First-principles data

orthorhombic potassium lithium vanadium oxide (K2LiVO4) (P212121) | DFT-PBEsol | bulk modulus 34 GPa
Cu5Al9TiS20 (R-3m) | DFT-r2SCAN | smallest unscreened plasma frequency for any polarisation direction 1.81 eV | free-carrier plasma frequency along the direction where it is highest 2.27 eV | ω_p (E ∥ a) 2.27 eV | ω_p (E ∥ b) 2.27 eV | c-axis plasma frequency 1.81 eV | √⟨v_F²⟩ 2.45 10⁵ m/s
trigonal WSeS (P-3m1), temperature: 300 | r2SCAN+D4 | κ_ph ∥ c (300 K, BTE, r2SCAN) 0.85 W/(m·K)
orthorhombic Mg2Fe2Te2O9 (Pbam), temperature: 300 | Boltzmann equation in PET-OMat, on a structure that the potential relaxed and DFT didn't | κ_C/(κ_P + κ_C) at room temperature (phonon BTE, ML potential) 20.00 % | 4ph share of the total scattering rate of heat-carrying phonons at room temperature (phonon BTE with an ML potential) 12.0 % | MLIP-BTE mean free path Λ_50 at 50% thermal conductivity accumulation at room temperature 9.3 nm | MLIP lattice thermal conductivity in the a direction at room temperature from the phonon BTE 2.16 W/(m·K) | bb component of the lattice thermal conductivity tensor at room temperature (BTE with MLIP force constants) 1.95 W/(m·K) | MLIP-based BTE lattice thermal conductivity along c at room temperature 2.50 W/(m·K)